{"formula": "Ir(acac)(CO)2 adsorbed on Ir(100)", "case": "acac: acetylacetonate", "xc": "rev-vdW-DF2", "longest Ir-C bond length within the adsorbate [Å]": 2.05}